First-principles data

gas-phase protolytic ligand exchange between RhCl3 and HN(CH3)2 forming Rh(N(CH3)2)Cl2 and HCl | PBE0-D3(BJ)//ωB97X-D3(BJ) (remark: the same calculation in ωB97M-V missed its lab check on transition metals' reaction enthalpies; a ground state's spin is unsure) | ΔH_rxn at 298 K: -54.1 kJ mol⁻¹
gas-phase protolytic ligand exchange between WCl5 and CH3C(O)OH forming W(CH3C(O)O)Cl4 and HCl | PW6B95-D3(BJ)//ωB97X-D3(BJ) (remark: the same calculation in ωB97M-V missed its lab check on transition metals' reaction enthalpies; strong spin-orbit coupling is left out) | ΔH_rxn at 298 K: -34.2 kJ mol⁻¹
metathesis reaction RuOF4 + Zn(C2H5)2 → RuO(C2H5)F3 + Zn(C2H5)F in the gas phase | r2SCAN-D4//ωB97X-D3(BJ) (remark: not checked against measurements) | ΔH_rxn at 298 K: -163.4 kJ mol⁻¹
gas-phase reaction of the precursor Ir(hfac)(CO) with the co-reactant CH3CH2I, giving Ir(C2H5)(hfac)I(CO) by oxidative addition, hfac: hexafluoroacetylacetonate | PW6B95-D3(BJ)//ωB97X-D3(BJ) (remark: the same calculation in ωB97M-V missed its lab check on transition metals' reaction enthalpies) | ΔH_rxn at 298 K: -231.6 kJ mol⁻¹
the gas-phase oxidative addition Ni(CO)3 + H2S → NiH(SH)(CO)3 | ωB97M-V//ωB97X-D3(BJ) (remark: this method missed its lab check on transition metals' reaction enthalpies; a species has a lower, rearranged form) | ΔH_rxn at 298 K: 43.1 kJ mol⁻¹ | ΔrG(100 °C, 1 bar): 94.5 kJ mol⁻¹ | ΔrG(200 °C, 1 bar): 108.5 kJ mol⁻¹ | ΔrG(300 °C, 1 bar): 122.3 kJ mol⁻¹ | ΔrG(400 °C, 1 bar): 136.0 kJ mol⁻¹
protolytic elimination of HCl from Mo(NH2)2Cl2 + NH3 to form Mo(NH2)3Cl in the gas phase | PBE0-D3(BJ)//ωB97X-D3(BJ) (remark: the same calculation in ωB97M-V missed its lab check on transition metals' reaction enthalpies) | ΔH_rxn at 298 K: 76.2 kJ mol⁻¹
metathesis reaction VCl4 + Al(C2H5)3 → V(C2H5)Cl3 + Al(C2H5)2Cl in the gas phase | PW6B95-D3(BJ)//ωB97X-D3(BJ) (remark: not checked against measurements) | ΔH_rxn at 298 K: -71.3 kJ mol⁻¹
oxidative addition reaction Mo(CH2CHCHCH2)2 + NH3 → MoH(CH2CHCHCH2)2(NH2) in the gas phase | ωB97M-V//ωB97X-D3(BJ) (remark: this method missed its lab check on transition metals' reaction enthalpies) | ΔH_rxn at 298 K: -92.6 kJ mol⁻¹ | ΔrG(100 °C, 1 bar): -26.2 kJ mol⁻¹ | ΔrG(200 °C, 1 bar): -8.5 kJ mol⁻¹ | ΔrG(300 °C, 1 bar): 9.1 kJ mol⁻¹ | ΔrG(400 °C, 1 bar): 26.4 kJ mol⁻¹
gas-phase protolysis MoO2(acac)2 + CH3OH → MoO2(CH3O)(acac) + Hacac, Hacac: acetylacetone (enol), acac: acetylacetonate | PBE0-D3(BJ)//ωB97X-D3(BJ) (remark: the same calculation in ωB97M-V missed its lab check on transition metals' reaction enthalpies) | ΔH_rxn at 298 K: 14.4 kJ mol⁻¹
the gas-phase protolysis SiH2ClOCH3 + CH3OH → SiH2(OCH3)2 + HCl | ωB97M-V//ωB97X-D3(BJ) | ΔH_rxn at 298 K: -8.8 kJ mol⁻¹ | ΔrG(100 °C, 1 bar): 0.5 kJ mol⁻¹ | ΔrG(200 °C, 1 bar): 3.4 kJ mol⁻¹ | ΔrG(300 °C, 1 bar): 6.3 kJ mol⁻¹ | ΔrG(400 °C, 1 bar): 9.3 kJ mol⁻¹
gas-phase reaction Rh(hfac)(CO)2 + CH3OH → Rh(CH3O)(CO)2 + Hhfac, Hhfac: hexafluoroacetylacetone (enol), hfac: hexafluoroacetylacetonate | r2SCAN-D4//ωB97X-D3(BJ) (remark: the same calculation in ωB97M-V missed its lab check on transition metals' reaction enthalpies) | ΔH_rxn at 298 K: 150.8 kJ mol⁻¹
gas-phase protolysis TaH3Cp2 + CH3CH2OH → TaH3(CH3CH2O)Cp + CpH | ωB97M-V//ωB97X-D3(BJ) (remark: this method missed its lab check on transition metals' reaction enthalpies) | ΔH_rxn at 298 K: 72.4 kJ mol⁻¹ | ΔrG(100 °C, 1 bar): 55.7 kJ mol⁻¹ | ΔrG(200 °C, 1 bar): 51.9 kJ mol⁻¹ | ΔrG(300 °C, 1 bar): 48.3 kJ mol⁻¹ | ΔrG(400 °C, 1 bar): 44.7 kJ mol⁻¹
gas-phase reaction between GaF3 and GeH2 yielding the insertion product Ga(GeH2F)F2 | PBE0-D3(BJ)//ωB97X-D3(BJ) | ΔH_rxn at 298 K: -201.8 kJ mol⁻¹
protolytic elimination of H2 from SiHClI2 + HCl to form SiCl2I2 in the gas phase | ωB97M-V//ωB97X-D3(BJ) | ΔH_rxn at 298 K: -74.5 kJ mol⁻¹ | ΔrG(100 °C, 1 bar): -61.8 kJ mol⁻¹ | ΔrG(200 °C, 1 bar): -58.7 kJ mol⁻¹ | ΔrG(300 °C, 1 bar): -55.7 kJ mol⁻¹ | ΔrG(400 °C, 1 bar): -52.9 kJ mol⁻¹
gas-phase ligand metathesis Cu(acac)2 + SiCl4 → Cu(acac)Cl + SiCl3OC(CH3)(CHC(CH3)(O)), acac: acetylacetonate | PBE0-D3(BJ)//ωB97X-D3(BJ) (remark: not checked against measurements) | ΔH_rxn at 298 K: 36.5 kJ mol⁻¹
gas-phase reaction between IrH(CO)4 and SiCl2 yielding the insertion product Ir(SiHCl2)(CO)4 | PBE0-D3(BJ)//ωB97X-D3(BJ) (remark: the same calculation in ωB97M-V missed its lab check on transition metals' reaction enthalpies) | ΔH_rxn at 298 K: -195.9 kJ mol⁻¹
the gas-phase abstraction Cu(acac)2 + Cl → Cu(CH3C(O)CHC(CH2)O)(acac) + HCl, acac: acetylacetonate | ωB97M-V//ωB97X-D3(BJ) (remark: this method missed its lab check on transition metals' reaction enthalpies) | ΔH_rxn at 298 K: -35.3 kJ mol⁻¹ | ΔrG(100 °C, 1 bar): -45.8 kJ mol⁻¹ | ΔrG(200 °C, 1 bar): -49.0 kJ mol⁻¹ | ΔrG(300 °C, 1 bar): -52.4 kJ mol⁻¹ | ΔrG(400 °C, 1 bar): -55.8 kJ mol⁻¹
the gas-phase protolysis W(CH3O)Br4 + CH3OH → W(CH3O)2Br3 + HBr | ωB97M-V//ωB97X-D3(BJ) (remark: this method missed its lab check on transition metals' reaction enthalpies; strong spin-orbit coupling is left out) | ΔH_rxn at 298 K: -32.9 kJ mol⁻¹ | ΔrG(100 °C, 1 bar): -24.2 kJ mol⁻¹ | ΔrG(200 °C, 1 bar): -21.9 kJ mol⁻¹ | ΔrG(300 °C, 1 bar): -19.6 kJ mol⁻¹ | ΔrG(400 °C, 1 bar): -17.5 kJ mol⁻¹
metathesis reaction WBr5 + SiH2Cl2 → WBr4Cl + SiH2BrCl in the gas phase | PW6B95-D3(BJ)//ωB97X-D3(BJ) (remark: not checked against measurements; strong spin-orbit coupling is left out) | ΔH_rxn at 298 K: 7.1 kJ mol⁻¹
the gas-phase abstraction Ir(Me-amd)(CO)2 + H → Ir(CH3NC(CH2)NCH3)(CO)2 + H2, Me-amd: N,N'-dimethylacetamidinate | r2SCAN-D4//ωB97X-D3(BJ) (remark: the same calculation in ωB97M-V missed its lab check on transition metals' reaction enthalpies) | ΔH_rxn at 298 K: -54.0 kJ mol⁻¹
protolytic elimination of H2 from GeH4 + CH3C(O)OH to form GeH3OC(CH3)(O) in the gas phase | PW6B95-D3(BJ)//ωB97X-D3(BJ) | ΔH_rxn at 298 K: -24.1 kJ mol⁻¹
gas-phase reaction between InCl3 and SiHCl yielding the insertion product In(SiHCl2)Cl2 | ωB97M-V//ωB97X-D3(BJ) | ΔH_rxn at 298 K: -206.5 kJ mol⁻¹ | ΔrG(100 °C, 1 bar): -148.1 kJ mol⁻¹ | ΔrG(200 °C, 1 bar): -131.6 kJ mol⁻¹ | ΔrG(300 °C, 1 bar): -115.2 kJ mol⁻¹ | ΔrG(400 °C, 1 bar): -98.7 kJ mol⁻¹
metathesis reaction RuHF4 + BH3 → RuH2F3 + BH2F in the gas phase | ωB97M-V//ωB97X-D3(BJ) (remark: not checked against measurements; a species has a lower, rearranged form; a species is a high-lying doublet, not what would really form) | ΔH_rxn at 298 K: -64.1 kJ mol⁻¹ | ΔrG(100 °C, 1 bar): -72.7 kJ mol⁻¹ | ΔrG(200 °C, 1 bar): -74.8 kJ mol⁻¹ | ΔrG(300 °C, 1 bar): -76.7 kJ mol⁻¹ | ΔrG(400 °C, 1 bar): -78.5 kJ mol⁻¹
protolytic elimination of CH4 from Pt(CH3)2(CO)2 + N2H4 to form Pt(NH2NH)(CH3)(CO)2 in the gas phase | CCSD(T)//ωB97X-D3(BJ) (remark: the same calculation in ωB97M-V missed its lab check on transition metals' reaction enthalpies) | ΔH_rxn at 298 K: -25.3 kJ mol⁻¹
gas-phase conversion of the N,N'-dimethylacetamidinate complex Ir(Me-amd)(CO) to IrH(Me-amd)(SiHCl2)(CO) by oxidative addition of SiH2Cl2, Me-amd: N,N'-dimethylacetamidinate | r2SCAN-D4//ωB97X-D3(BJ) (remark: the same calculation in ωB97M-V missed its lab check on transition metals' reaction enthalpies) | ΔH_rxn at 298 K: -277.6 kJ mol⁻¹
metathesis reaction VCl4 + SiH2I2 → VCl3I + SiH2ClI in the gas phase | PBE0-D3(BJ)//ωB97X-D3(BJ) (remark: not checked against measurements) | ΔH_rxn at 298 K: -10.3 kJ mol⁻¹
gas-phase conversion of the N,N'-dimethylacetamidinate complex Rh(Me-amd)(CO)2 to RhH(Me-amd)F(CO)2 by oxidative addition of HF, Me-amd: N,N'-dimethylacetamidinate | PW6B95-D3(BJ)//ωB97X-D3(BJ) (remark: the same calculation in ωB97M-V missed its lab check on transition metals' reaction enthalpies; a species has a lower, rearranged form) | ΔH_rxn at 298 K: 63.5 kJ mol⁻¹
homogeneous gas-phase silylation step InF3 + Si2Cl6 → In(SiCl3)F2 + SiCl3F | CCSD(T)//ωB97X-D3(BJ) (remark: not checked against measurements) | ΔH_rxn at 298 K: -145.9 kJ mol⁻¹
protolytic elimination of HI from Ti(NH2)I3 + NH3 to form Ti(NH2)2I2 in the gas phase | ωB97M-V//ωB97X-D3(BJ) (remark: this method missed its lab check on transition metals' reaction enthalpies) | ΔH_rxn at 298 K: 45.9 kJ mol⁻¹ | ΔrG(100 °C, 1 bar): 48.3 kJ mol⁻¹ | ΔrG(200 °C, 1 bar): 48.0 kJ mol⁻¹ | ΔrG(300 °C, 1 bar): 47.3 kJ mol⁻¹ | ΔrG(400 °C, 1 bar): 46.3 kJ mol⁻¹
metathesis reaction ScH2Br + BH3 → ScH3 + BH2Br in the gas phase | PBE0-D3(BJ)//ωB97X-D3(BJ) (remark: not checked against measurements) | ΔH_rxn at 298 K: 140.4 kJ mol⁻¹
gas-phase oxygen transfer Ir(Me-amd)(CO)2 + N2O → IrO(Me-amd)(CO)2 + N2, Me-amd: N,N'-dimethylacetamidinate | r2SCAN-D4//ωB97X-D3(BJ) (remark: the same calculation in ωB97M-V missed its lab check on transition metals' reaction enthalpies) | ΔH_rxn at 298 K: -7.0 kJ mol⁻¹
the gas-phase protolysis MoCl2I2 + HI → MoClI3 + HCl | PBE0-D3(BJ)//ωB97X-D3(BJ) (remark: the same calculation in ωB97M-V missed its lab check on transition metals' reaction enthalpies) | ΔH_rxn at 298 K: -10.8 kJ mol⁻¹